With DFT (LDA), we obtain for wurtzite BP (P63mc) a bulk modulus B of 177 GPa. Experimentally, BP (F-43m) has a bulk modulus of 169 GPa.
Calculations on hexagonal YPtMg (P-62m, no. 189) with PET-OMat-S (machine-learned potential) yield a bulk modulus B of 83 GPa.
With r²SCAN+rVV10, we obtain for simple cubic Sn a bulk modulus B of 57 GPa. Measurements on Sn (tetragonal, I41/amd) find a bulk modulus of 58 GPa (298 K).
Calculations on PtPdAu6 (P4/mmm) with MACE-MPA-0 (machine-learned potential) yield a bulk modulus B of 149 GPa.
Calculations on CSi7 (P-4m2) with GFN1-xTB (tight binding) yield a bulk modulus B of 107 GPa.
Calculations on trigonal Cu2InGaO4 (P-3m1, no. 164) with WC yield a bulk modulus B of 150 GPa.
Calculations on orthorhombic CsAgO (Cmcm, no. 63) with MACE-MPA-0 (machine-learned potential) yield a bulk modulus B of 23 GPa.
With GFN1-xTB (tight binding), we obtain for trigonal BiTe (P-3m1, no. 164) a bulk modulus B of 72 GPa.
Calculations on rhombohedral LuNiFeO4 (R3m, no. 160) with PET-OMat-S (machine-learned potential) yield a bulk modulus B of 151 GPa.
With PET-OMAD-S+D3(BJ) (machine-learned potential), we obtain for rhombohedral Bi2SSeTe (R3m, no. 160) a bulk modulus B of 47 GPa.
Calculations on CdGeCS (Pmm2) with PET-MAD-S 1.6 (machine-learned potential) yield a bulk modulus B of 92 GPa.
With SevenNet-l3i5 (machine-learned potential), we obtain for PtAuCd2Ge2 (R-3m) a bulk modulus B of 54 GPa.
Calculations on rhombohedral Sn3Ge3N8 (R-3m, no. 166) with r²SCAN+D3(BJ)-ATM yield a bulk modulus B of 214 GPa.
Calculations on orthorhombic In2PAs (Pmn21, no. 31) with GFN1-xTB (tight binding) yield a bulk modulus B of 60 GPa.
With MACE-MPA-0 (machine-learned potential), we obtain for orthorhombic InAlAsSb (Pmm2, no. 25) a bulk modulus B of 52 GPa.
With MACE-MPA-0+D3(BJ) (machine-learned potential), we obtain for rhombohedral YAlO3 (R32, no. 155) a bulk modulus B of 181 GPa. As measured, YAlO3 (Pnma) has a bulk modulus of 200.4 GPa.
With PET-MAD-S 1.6 (machine-learned potential), we obtain for hexagonal W2BSi (P-6m2, no. 187) (on the lattice of W2CSi) a bulk modulus B of 283 GPa.
Calculations on rock-salt SnTe (Fm-3m) with DFT (LDA) yield a bulk modulus B of 49 GPa. Experiment gives SnTe (Fm-3m) a bulk modulus of 43.5 GPa (cubic, 300 K).
Calculations on antifluorite Mg2Ge with DFT (PBE) yield a bulk modulus B of 50 GPa. As measured, it has a bulk modulus of 54.6 GPa (Voigt average from measured stiffnesses).
With EAM (force field), we obtain for γ′-Ni3Al (Pm-3m) a bulk modulus B of 114 GPa. Experiment gives Ni3Al (Pm-3m) a bulk modulus of 179 GPa (from single-crystal elastic moduli).
With PET-OMat-S (machine-learned potential), we obtain for monoclinic HfZr6RuN8 (P2/m, no. 10) a bulk modulus B of 240 GPa.
Calculations on In3GaAs3Bi (Amm2) with DFT (PBEsol) yield a bulk modulus B of 49 GPa.
With rev-vdW-DF2, we obtain for Ge3C (R3m) a bulk modulus B of 80 GPa.
With DFT (PBEsol), we obtain for trigonal In2AlN3 (P3m1, no. 156) a bulk modulus B of 152 GPa.